Computed values

## isolated neutral Br–In atom pair, lowest electronic state found, relative to the separated-atom limit
scalar-relativistic LDA results
remark: not checked against measurements
interaction energy (2.2 Å apart): -4.098 eV

## an isolated pair of neutral He and V atoms, lowest electronic state found, relative to the separate atoms
scalar-relativistic PBE0 results
remark: not checked against measurements
interaction energy (2 Å apart): 0.194 eV
interaction energy (2.2 Å apart): 0.141 eV
interaction energy (2.4 Å apart): 0.106 eV

## an isolated pair of neutral In and Re atoms, lowest electronic state found, relative to the separate atoms
scalar-relativistic CCSD(T) results
remark: not checked against measurements; lacks spin-orbit coupling, which matters here
interaction energy (1.1 Å apart): 182.7 eV
interaction energy (1.2 Å apart): 120.3 eV
interaction energy (1.3 Å apart): 79.81 eV
interaction energy (1.4 Å apart): 53.46 eV
interaction energy (1.5 Å apart): 35.80 eV
interaction energy (1.6 Å apart): 23.81 eV

## isolated neutral He–Sr atom pair, lowest electronic state found, relative to the separated-atom limit
scalar-relativistic LDA results
remark: not checked against measurements
interaction energy (0.07 Å apart): 9114.8 eV
interaction energy (0.1 Å apart): 5340.3 eV
interaction energy (0.125 Å apart): 3712.1 eV
interaction energy (0.15 Å apart): 2694.0 eV
interaction energy (0.2 Å apart): 1555.0 eV
interaction energy (0.25 Å apart): 991.1 eV

## isolated neutral Se–Re atom pair, lowest electronic state found, relative to the separated-atom limit
scalar-relativistic PBE0 results
remark: not checked against measurements; lacks spin-orbit coupling, which matters here
interaction energy (1.6 Å apart): 9.532 eV
interaction energy (1.8 Å apart): 0.988 eV
interaction energy (2 Å apart): -2.361 eV
interaction energy (2.2 Å apart): -3.384 eV

## isolated neutral Ni–Hf atom pair, lowest electronic state found, relative to the separated-atom limit
scalar-relativistic ωB97M-V results
remark: not checked against measurements
interaction energy (0.7 Å apart): 698.1 eV
interaction energy (0.8 Å apart): 386.1 eV
interaction energy (0.9 Å apart): 221.4 eV

## isolated neutral Br–Nb atom pair, lowest electronic state found, relative to the separated-atom limit
scalar-relativistic LDA results
remark: not checked against measurements
interaction energy (2.2 Å apart): -4.402 eV

## isolated neutral O–Cl atom pair, lowest electronic state found, relative to the separated-atom limit
scalar-relativistic CCSD(T) results
remark: not checked against measurements
interaction energy (0.35 Å apart): 908.0 eV
interaction energy (0.4 Å apart): 651.7 eV
interaction energy (0.45 Å apart): 485.4 eV
interaction energy (0.5 Å apart): 372.8 eV
interaction energy (0.6 Å apart): 225.2 eV
interaction energy (0.7 Å apart): 126.6 eV

## isolated neutral Al–Au atom pair, lowest electronic state found, relative to the separated-atom limit
scalar-relativistic MP2 results
remark: not checked against measurements
interaction energy (1.2 Å apart): 49.17 eV
interaction energy (1.3 Å apart): 30.42 eV
interaction energy (1.4 Å apart): 18.35 eV
interaction energy (1.5 Å apart): 10.46 eV
interaction energy (1.6 Å apart): 5.246 eV
interaction energy (1.8 Å apart): -0.472 eV

## isolated neutral Mn–Ni atom pair, lowest electronic state found, relative to the separated-atom limit
scalar-relativistic Hartree-Fock results
remark: not checked against measurements
interaction energy (1.2 Å apart): 34.10 eV
interaction energy (1.3 Å apart): 23.64 eV
interaction energy (1.4 Å apart): 16.74 eV
interaction energy (1.5 Å apart): 12.18 eV
interaction energy (1.6 Å apart): 8.961 eV
interaction energy (1.8 Å apart): 4.909 eV

## isolated neutral Co–Kr atom pair, lowest electronic state found, relative to the separated-atom limit
scalar-relativistic r2SCAN results
remark: not checked against measurements
interaction energy (0.6 Å apart): 878.5 eV
interaction energy (0.7 Å apart): 514.8 eV
interaction energy (0.8 Å apart): 299.5 eV

## isolated neutral K–Tl atom pair, lowest electronic state found, relative to the separated-atom limit
scalar-relativistic PBE0 results
remark: not checked against measurements
interaction energy (0.7 Å apart): 718.0 eV
interaction energy (0.8 Å apart): 434.5 eV
interaction energy (0.9 Å apart): 273.6 eV

## isolated neutral Li–S atom pair, lowest electronic state found, relative to the separated-atom limit
scalar-relativistic CCSD(T) results
remark: not checked against measurements; less sure, as one determinant describes the pair poorly
interaction energy (0.2 Å apart): 1198.0 eV

## isolated neutral Mg–Ge atom pair, lowest electronic state found, relative to the separated-atom limit
scalar-relativistic PBE0 results
remark: not checked against measurements
interaction energy (0.2 Å apart): 7347.4 eV
interaction energy (0.25 Å apart): 4647.2 eV
interaction energy (0.3 Å apart): 3041.8 eV
interaction energy (0.35 Å apart): 2061.9 eV
interaction energy (0.4 Å apart): 1439.3 eV
interaction energy (0.45 Å apart): 1034.9 eV

## an isolated pair of neutral Ca and La atoms, lowest electronic state found, relative to the separate atoms
scalar-relativistic MP2 results
remark: not checked against measurements
interaction energy (1.5 Å apart): 29.34 eV
interaction energy (1.6 Å apart): 20.90 eV
interaction energy (1.8 Å apart): 10.65 eV
interaction energy (2 Å apart): 5.425 eV
interaction energy (2.6 Å apart): 1.171 eV

## isolated neutral C–Nb atom pair, lowest electronic state found, relative to the separated-atom limit
scalar-relativistic PBE0 results
remark: not checked against measurements
interaction energy (0.4 Å apart): 991.1 eV
interaction energy (0.45 Å apart): 716.7 eV
interaction energy (0.5 Å apart): 531.5 eV
interaction energy (0.6 Å apart): 307.2 eV
interaction energy (0.7 Å apart): 180.2 eV
interaction energy (0.8 Å apart): 104.5 eV

## isolated neutral As–Re atom pair, lowest electronic state found, relative to the separated-atom limit
scalar-relativistic r2SCAN results
remark: not checked against measurements; lacks spin-orbit coupling, which matters here
interaction energy (1.6 Å apart): 8.988 eV
interaction energy (1.8 Å apart): 0.515 eV
interaction energy (2 Å apart): -2.302 eV
interaction energy (2.2 Å apart): -2.808 eV

## an isolated pair of neutral Sr and Hf atoms, lowest electronic state found, relative to the separate atoms
scalar-relativistic ωB97M-V results
remark: not checked against measurements; lacks spin-orbit coupling, which matters here
interaction energy (1.1 Å apart): 145.9 eV
interaction energy (1.2 Å apart): 96.86 eV
interaction energy (1.3 Å apart): 64.72 eV
interaction energy (1.4 Å apart): 43.79 eV
interaction energy (1.5 Å apart): 29.90 eV
interaction energy (1.6 Å apart): 20.58 eV

## isolated neutral Zn–Pt atom pair, lowest electronic state found, relative to the separated-atom limit
scalar-relativistic MP2 results
remark: not checked against measurements; lacks spin-orbit coupling, which matters here
interaction energy (1 Å apart): 175.3 eV
interaction energy (1.1 Å apart): 109.9 eV
interaction energy (1.2 Å apart): 69.12 eV
interaction energy (1.3 Å apart): 42.59 eV
interaction energy (1.4 Å apart): 25.95 eV
interaction energy (1.5 Å apart): 15.17 eV

## isolated neutral H–Nb atom pair, lowest electronic state found, relative to the separated-atom limit
scalar-relativistic CCSD(T) results
remark: not checked against measurements
interaction energy (0.25 Å apart): 542.3 eV
interaction energy (0.3 Å apart): 375.7 eV
interaction energy (0.35 Å apart): 271.7 eV
interaction energy (0.4 Å apart): 200.3 eV
interaction energy (0.45 Å apart): 148.9 eV
interaction energy (0.5 Å apart): 111.4 eV

## an isolated pair of neutral Te and Hf atoms, lowest electronic state found, relative to the separate atoms
scalar-relativistic r2SCAN results
remark: not checked against measurements
interaction energy (0.9 Å apart): 449.8 eV
interaction energy (1 Å apart): 288.2 eV

## isolated neutral P–Rh atom pair, lowest electronic state found, relative to the separated-atom limit
scalar-relativistic r2SCAN results
remark: not checked against measurements
interaction energy (0.2 Å apart): 11994.8 eV
interaction energy (0.25 Å apart): 7353.8 eV
interaction energy (0.3 Å apart): 4849.7 eV
interaction energy (0.35 Å apart): 3378.4 eV
interaction energy (0.4 Å apart): 2385.1 eV
interaction energy (0.45 Å apart): 1702.5 eV

## isolated neutral Ge–Ba atom pair, lowest electronic state found, relative to the separated-atom limit
scalar-relativistic r2SCAN results
remark: not checked against measurements
interaction energy (2.2 Å apart): -0.026 eV
interaction energy (2.4 Å apart): -1.157 eV
interaction energy (2.6 Å apart): -1.773 eV

## isolated neutral He–Rh atom pair, lowest electronic state found, relative to the separated-atom limit
scalar-relativistic Hartree-Fock results
remark: not checked against measurements
interaction energy (0.3 Å apart): 802.6 eV
interaction energy (0.35 Å apart): 560.3 eV
interaction energy (0.4 Å apart): 396.0 eV
interaction energy (0.45 Å apart): 283.9 eV
interaction energy (0.5 Å apart): 206.7 eV
interaction energy (0.6 Å apart): 115.0 eV

## isolated neutral Si–Ir atom pair, lowest electronic state found, relative to the separated-atom limit
scalar-relativistic r2SCAN results
remark: not checked against measurements; lacks spin-orbit coupling, which matters here
interaction energy (0.9 Å apart): 188.6 eV
interaction energy (1 Å apart): 116.7 eV
interaction energy (1.1 Å apart): 71.02 eV
interaction energy (1.2 Å apart): 42.70 eV
interaction energy (1.3 Å apart): 24.90 eV
interaction energy (1.4 Å apart): 13.48 eV

## isolated neutral Mn–Zr atom pair, lowest electronic state found, relative to the separated-atom limit
scalar-relativistic MP2 results
remark: not checked against measurements
interaction energy (0.8 Å apart): 291.6 eV
interaction energy (0.9 Å apart): 164.3 eV
interaction energy (1 Å apart): 93.44 eV
interaction energy (1.1 Å apart): 52.04 eV
interaction energy (2 Å apart): 1.187 eV

## an isolated pair of neutral V and Pt atoms, lowest electronic state found, relative to the separate atoms
scalar-relativistic r2SCAN results
remark: not checked against measurements
interaction energy (0.7 Å apart): 707.2 eV
interaction energy (0.8 Å apart): 403.6 eV
interaction energy (0.9 Å apart): 237.4 eV

## isolated neutral Cd–Ba atom pair, lowest electronic state found, relative to the separated-atom limit
scalar-relativistic MP2 results
remark: not checked against measurements
interaction energy (0.45 Å apart): 4875.4 eV
interaction energy (0.5 Å apart): 3598.4 eV
interaction energy (0.7 Å apart): 1183.0 eV
interaction energy (0.8 Å apart): 746.6 eV
interaction energy (0.9 Å apart): 472.1 eV
interaction energy (1 Å apart): 298.4 eV

## an isolated pair of neutral K and Cd atoms, lowest electronic state found, relative to the separate atoms
scalar-relativistic CCSD(T) results
remark: not checked against measurements
interaction energy (1.3 Å apart): 44.95 eV
interaction energy (1.4 Å apart): 31.59 eV
interaction energy (1.5 Å apart): 22.46 eV
interaction energy (1.6 Å apart): 16.19 eV
interaction energy (1.8 Å apart): 8.833 eV
interaction energy (2 Å apart): 5.099 eV

## an isolated pair of neutral Ge and As atoms, lowest electronic state found, relative to the separate atoms
scalar-relativistic LDA results
remark: not checked against measurements
interaction energy (1.2 Å apart): 40.57 eV
interaction energy (1.3 Å apart): 24.52 eV
interaction energy (1.4 Å apart): 13.97 eV
interaction energy (1.5 Å apart): 6.985 eV
interaction energy (1.6 Å apart): 2.407 eV
interaction energy (1.8 Å apart): -2.341 eV

## isolated neutral Ca–Se atom pair, lowest electronic state found, relative to the separated-atom limit
scalar-relativistic r2SCAN results
remark: not checked against measurements
interaction energy (1.2 Å apart): 51.49 eV
interaction energy (1.3 Å apart): 34.59 eV
interaction energy (1.4 Å apart): 23.07 eV
interaction energy (1.5 Å apart): 15.24 eV
interaction energy (1.6 Å apart): 9.420 eV
interaction energy (1.8 Å apart): 1.979 eV

## an isolated pair of neutral Te and Pb atoms, lowest electronic state found, relative to the separate atoms
scalar-relativistic r2SCAN results
remark: not checked against measurements; lacks spin-orbit coupling, which matters here
interaction energy (2 Å apart): 2.007 eV
interaction energy (2.2 Å apart): -1.900 eV
interaction energy (2.4 Å apart): -3.477 eV